DFT results

formula; space group; system; functional; remark; oxygen-17 hyperfine interaction tensor eigenvalue closest to zero [MHz]; intermediate-magnitude principal value of the ¹⁷O hyperfine tensor [MHz]; ¹⁷O HFC principal value Aii (greatest in magnitude) [MHz]; core contribution to the ¹⁷O Fermi contact term [MHz]
monoclinic HfO2; -; cobalt-on-hafnium substitution (CoHf), charge -2, spin 3/2, about C1 symmetry, nucleus: O with 3 Hf at 2.09 to 2.17 Å and 1 Co at 2.29 Å, 2.29 Å from the atom with the most spin; HSE06 hybrid DFT; -; -7.02; -7.18; -12.6; 0.81
InGaZnO4; P2/m; nitrogen-on-oxygen substitution (NO), Ga and Zn ordered in rows, charge 0, spin 1/2, on the O site with 2 Ga and 2 Zn at a mean 2.03 Å, about Cs symmetry, nucleus: O with 1 Ga at 1.95 Å and 3 In at 2.20 to 2.22 Å, 2.83 Å from the atom with the most spin, mean of 2 alike; HSE06 hybrid DFT; -; -2.40; -2.56; -14.8; 3.14
corundum (Al2O3); -; aluminum self-interstitial (Al_i), charge -2, spin 1/2, about C3 symmetry, nucleus: O with 4 Al at 1.83 to 2.00 Å, 2.75 Å from the atom with the most spin, mean of 3 alike; HSE06 hybrid DFT; the state is in doubt; -1.77; -1.97; -3.72; 0.41
HfZrO4; Pc; vacancy of O next to interstitial H, polar orthorhombic phase, Hf and Zr in alternate (001) planes, charge -2, spin 1/2, on the O site with 1 Hf and 2 Zr at a mean 2.11 Å, about C1 symmetry, nucleus: O with 2 Hf at 2.02 to 2.08 Å and 1 Zr at 2.15 Å, 3.24 Å from the atom with the most spin; HSE06 hybrid DFT; -; -4.39; -4.65; -18.9; 3.35
α-quartz SiO2; P3_221; hydrogen–phosphorus defect pair (H_i–P_Si), charge -1, spin 1/2, about C1 symmetry, nucleus: O with 1 Si at 1.59 Å and 1 P at 1.77 Å, 1.77 Å from the atom with the most spin; HSE06 hybrid DFT; this charge is never the stable one; -76.3; -76.4; -120; 10.5
monoclinic ZrO2; P2_1/c; copper-on-zirconium substitution (CuZr), charge +2, spin 3/2, about C1 symmetry, nucleus: O with 2 Zr at 2.08 to 2.11 Å and 1 O at 2.28 Å, 2.73 Å from the atom with the most spin; HSE06 hybrid DFT; "a lower, rearranged state exists; the ground state is unsure"; 21.5; 22.1; -91.0; 32.7
beta-Ga2O3; -; hydrogen–magnesium defect pair (H_i–Mg_Ga), charge +1, spin 1/2, on the Ga site with 6 O at a mean 2.00 Å, about C1 symmetry, nucleus: O with 2 Ga at 1.92 to 2.11 Å and 1 Mg at 2.13 Å, with the most spin; HSE06 hybrid DFT; -; 75.5; 77.8; -312; 110
bixbyite In2O3; -; calcium-on-indium substitution (CaIn), charge +1, spin 1, on the In site with 6 O at a mean 2.18 Å, about Ci symmetry, nucleus: O with 4 In at 2.12 to 2.25 Å, 2.73 Å from the atom with the most spin, mean of 2 alike; HSE06 hybrid DFT; a lower, rearranged state exists; 3.78; 4.04; -18.2; 6.35
anatase TiO2; I41/amd; vacancy of O next to a vacancy of Ti, charge -1, spin 1/2, about Cs symmetry, nucleus: O with 2 Ti at 1.98 Å, with the most spin; HSE06 hybrid DFT; this charge is never the stable one; 82.4; 84.3; -305; 112
rutile GeO2; -; vacant germanium site (VGe), charge 0, spin 1, about Cs symmetry, nucleus: O with 1 O at 1.23 Å and 2 Ge at 2.13 to 2.17 Å, 1.23 Å from the atom with the most spin; HSE06 hybrid DFT; "a lower, rearranged state exists; the state is in doubt; the ground state is unsure"; 25.5; -35.1; -54.0; 36.1